Simulation summary

According to transition-state theory on ωB97M-V//r2SCAN+rVV10 with a CCSD(T) cluster correction, the etch step (*Ge)2(*SiH)SiF + HF(g) → (*Ge)(*SiH)SiF2 + *GeH (HF breaking the Si-Ge back bond; Ge in place of two of the site's Si neighbours) on (2×1) Si(100) with H on every dimer atom, one each (1.18 nm² cell) (remark: r2SCAN+rVV10 missed its lab check on barriers) has a base-10 logarithm of the forward rate per unoccupied site in s⁻¹, from the gas at 1 Torr, 25 °C of -20.7, a base-10 logarithm of the forward rate per unoccupied site in s⁻¹, from the gas at 1 Torr, 250 °C of -10.5, a base-10 logarithm of the forward rate per unoccupied site in s⁻¹, from the gas at 1 Torr, 600 °C of -5.0, a log10 k<sub>ads</sub>→TS (s⁻¹) at 25 °C, adsorbed state as reactant of -16.1, a log10 k<sub>ads</sub>→TS (s⁻¹) at 250 °C, adsorbed state as reactant of -4.0 and a log10 k<sub>ads</sub>→TS (s⁻¹) at 600 °C, adsorbed state as reactant of 2.5. At the transition-state theory on ωB97M-V//r2SCAN+rVV10 level, the etch step (*Ge)(*GeH)(*Si)SiH + HF(g) → (*Ge)(*Si)SiHF + *GeH2 (HF breaking the Si-Ge dimer bond) on Si<sub>0.5</sub>Ge<sub>0.5</sub>(100)-(2×1), with one H on each dimer atom (at a site where one Si atom starts bonded to H at 1.49, Si at 2.36, Ge at 2.40, Ge at 2.45 Å, 1.22 nm² cell) (remark: r2SCAN+rVV10 missed its lab check on barriers; one random arrangement of the alloy) shows a base-10 logarithm of the forward rate per unoccupied site in s⁻¹, from the gas at 1 Torr, 25 °C of -19.9, a base-10 logarithm of the forward rate per unoccupied site in s⁻¹, from the gas at 1 Torr, 250 °C of -9.9, a base-10 logarithm of the forward rate per unoccupied site in s⁻¹, from the gas at 1 Torr, 600 °C of -4.5, a log10 k<sub>ads</sub>→TS (s⁻¹) at 25 °C, adsorbed state as reactant of -14.0 and a log10 k<sub>ads</sub>→TS (s⁻¹) at 250 °C, adsorbed state as reactant of -2.8. According to transition-state theory on r2SCAN+rVV10, the etch step (*O)3SiF + CH3F(g) → (*O)2SiF2 + *OCH3 (CH3F breaking the Si-O back bond) on OH-terminated amorphous SiO<sub>2</sub> (4.1 OH nm⁻²) (at the Si that starts bonded to F at 1.58, O at 1.60, O at 1.61 and O at 1.63 Å, whose 1.63 Å bond breaks, 1.45 nm² cell) (remark: this method missed its lab check on barriers; one patch of a glass that a learned potential made; one site of one small amorphous model; the reference surface relaxed to a lower form; the surface is metastable, as it has a lower form) has a log10 of the forward rate per vacant site (s⁻¹) from the gas at a reactant partial pressure of 1 Torr and 25 °C of -33.2, a log10 of the forward rate per vacant site (s⁻¹) from the gas at a reactant partial pressure of 1 Torr and 250 °C of -18.0, a log10 of the forward rate per vacant site (s⁻¹) from the gas at a reactant partial pressure of 1 Torr and 600 °C of -9.6, a log10 of the elementary-step rate constant in s⁻¹ from the adsorbed state at T = 25 °C of -29.8, a log10 of the elementary-step rate constant in s⁻¹ from the adsorbed state at T = 250 °C of -12.0 and a log10 of the elementary-step rate constant in s⁻¹ from the adsorbed state at T = 600 °C of -2.5. According to transition-state theory on HSE06-D3(BJ)//r2SCAN+rVV10, the reaction C2H2(g) → C2H2* (addition to dangling bonds; one C atom bonds to the bare site) at a bare C atom on otherwise H-terminated diamond (111) surface (a neighbouring C bears H, 0.88 nm² cell) (remark: r2SCAN+rVV10 missed its lab check on barriers) has a log10 of the rate in s⁻¹ per unoccupied site for gas-phase reactant at 1 Torr crossing the barrier at 700 °C of 2.5, a log10 of the rate in s⁻¹ per unoccupied site for gas-phase reactant at 1 Torr crossing the barrier at 900 °C of 2.7 and a log10 of the rate in s⁻¹ per unoccupied site for gas-phase reactant at 1 Torr crossing the barrier at 1100 °C of 2.9. According to transition-state theory on ωB97M-V//r2SCAN+rVV10 with a CCSD(T) cluster correction, the reaction CH3(g) + H* → CH4(g) (abstraction by a radical) at a surface Si atom on H-covered 4H-SiC(0001) (0.98 nm² cell) (remark: r2SCAN+rVV10 missed its lab check on barriers) has a log10 of the rate in s⁻¹ per unoccupied site for gas-phase reactant at 1 Torr crossing the barrier at 1100 °C of 3.6, a log10 of the rate in s⁻¹ per unoccupied site for gas-phase reactant at 1 Torr crossing the barrier at 1350 °C of 3.8 and a log10 of the rate in s⁻¹ per unoccupied site for gas-phase reactant at 1 Torr crossing the barrier at 1600 °C of 4.0. At the transition-state theory on r2SCAN+rVV10 level, the etch step (*N)2(*NH)ZrF + H2O(g) → (*N)2ZrF(OH)···*NH2 (H2O adding across the Zr-N back bond (to *NH); Zr in place of the reacting Si atom; the site also has a dative bond to *NH) on β-Si<sub>3</sub>N<sub>4</sub>(0001) with NH<sub>2</sub> and NH coverages of 6.0 and 6.0 nm⁻² (1.50 nm² cell) (remark: this method missed its lab check on barriers) shows a log10 of the forward rate per vacant site (s⁻¹) from the gas at a reactant partial pressure of 1 Torr and 250 °C of 4.9, a log10 of the forward rate per vacant site (s⁻¹) from the gas at a reactant partial pressure of 1 Torr and 600 °C of 3.5, a log10 of the elementary-step rate constant in s⁻¹ from the adsorbed state at T = 25 °C of 6.8, a log10 of the elementary-step rate constant in s⁻¹ from the adsorbed state at T = 250 °C of 9.5 and a log10 of the elementary-step rate constant in s⁻¹ from the adsorbed state at T = 600 °C of 10.9. At the transition-state theory on ωB97M-V//r2SCAN+rVV10 level, the ligand transfer F* + HCl → Cl* + HF, which hands Cl to a top Li atom (originally bonded to 5 F) on (100) facet of LiF (1.18 nm² cell) (remark: r2SCAN+rVV10 missed its lab check on barriers; a lower path may exist) shows a base-10 logarithm of the forward rate per unoccupied site in s⁻¹, from the gas at 1 Torr, 150 °C of -5.1, a base-10 logarithm of the forward rate per unoccupied site in s⁻¹, from the gas at 1 Torr, 250 °C of -3.5, a base-10 logarithm of the forward rate per unoccupied site in s⁻¹, from the gas at 1 Torr, 350 °C of -2.5, a log10 k<sub>ads</sub>→TS (s⁻¹) at 150 °C, adsorbed state as reactant of 2.0, a log10 k<sub>ads</sub>→TS (s⁻¹) at 250 °C, adsorbed state as reactant of 4.0 and a log10 k<sub>ads</sub>→TS (s⁻¹) at 350 °C, adsorbed state as reactant of 5.3. According to transition-state theory on RPBE//r2SCAN+rVV10, the etch step *Hf + *OH + HI(g) → *Hf-I + H2O(g) (HI turning OH into H2O) on hydroxylated monoclinic HfO<sub>2</sub>(001), with 7.6 bridging OH per nm² (1.06 nm² cell) (remark: not checked against measurements; a barrierless path may exist; the products lie above the transition state) has a base-10 logarithm of the forward rate per unoccupied site in s⁻¹, from the gas at 1 Torr, 250 °C of 0.0 and a base-10 logarithm of the forward rate per unoccupied site in s⁻¹, from the gas at 1 Torr, 600 °C of 1.0. At the transition-state theory on HSE06-D3(BJ)//r2SCAN+rVV10 level, the reaction SiHCl3(g) → SiHCl2* + Cl* (dissociative adsorption) at the two atoms of one dimer (bare Si and bare Si) on (001)-(2×1) surface of Si<sub>0.75</sub>Ge<sub>0.25</sub>, hydrogen-terminated away from the reaction site (2.41 nm² cell) (remark: r2SCAN+rVV10 missed its lab check on barriers; one random arrangement of the alloy) shows a log10 of the rate in s⁻¹ per unoccupied site for gas-phase reactant at 1 Torr crossing the barrier at 400 °C of 3.3, a log10 of the rate in s⁻¹ per unoccupied site for gas-phase reactant at 1 Torr crossing the barrier at 600 °C of 2.9, a log10 of the rate in s⁻¹ per unoccupied site for gas-phase reactant at 1 Torr crossing the barrier at 800 °C of 2.6, a log10 of the rate in s⁻¹ per unoccupied site for gas-phase reactant at 1 Torr crossing the barrier at 1000 °C of 2.5, a log10 k<sub>ads</sub>→TS (k in s⁻¹) at 400 °C of 10.7 and a log10 k<sub>ads</sub>→TS (k in s⁻¹) at 600 °C of 11.0. At the transition-state theory on HSE06-D3(BJ)//r2SCAN+rVV10 level, the reaction Ge-H* + MoO2Cl2 → Ge-MoO2Cl* + HCl (ligand exchange on a hydrogen-ended surface) on Ge(111):H with one H bonded to each outermost Ge (1.25 nm² cell) (remark: not checked against measurements) shows a log10 of the rate in s⁻¹ per unoccupied site for gas-phase reactant at 1 Torr crossing the barrier at 100 °C of -7.3, a log10 of the rate in s⁻¹ per unoccupied site for gas-phase reactant at 1 Torr crossing the barrier at 200 °C of -5.5, a log10 of the rate in s⁻¹ per unoccupied site for gas-phase reactant at 1 Torr crossing the barrier at 300 °C of -4.3, a log10 of the rate in s⁻¹ per unoccupied site for gas-phase reactant at 1 Torr crossing the barrier at 400 °C of -3.4, a log10 k<sub>ads</sub>→TS (k in s⁻¹) at 100 °C of -2.0 and a log10 k<sub>ads</sub>→TS (k in s⁻¹) at 200 °C of 1.1. At the transition-state theory on HSE06-D3(BJ)//r2SCAN+rVV10 level, the reaction SiH2Cl2(g) → SiH2Cl* + Cl* (dissociative adsorption) at the two atoms of one dimer (bare Si and bare Si) on (001)-(2×1) surface of Si<sub>0.25</sub>Ge<sub>0.75</sub>, hydrogen-terminated away from the reaction site (2.51 nm² cell) (remark: r2SCAN+rVV10 missed its lab check on barriers; one random arrangement of the alloy) shows a log10 of the rate in s⁻¹ per unoccupied site for gas-phase reactant at 1 Torr crossing the barrier at 300 °C of 4.6, a log10 of the rate in s⁻¹ per unoccupied site for gas-phase reactant at 1 Torr crossing the barrier at 400 °C of 4.2, a log10 of the rate in s⁻¹ per unoccupied site for gas-phase reactant at 1 Torr crossing the barrier at 500 °C of 3.8, a log10 k<sub>ads</sub>→TS (k in s⁻¹) at 300 °C of 10.7, a log10 k<sub>ads</sub>→TS (k in s⁻¹) at 400 °C of 10.8 and a log10 k<sub>ads</sub>→TS (k in s⁻¹) at 500 °C of 10.9.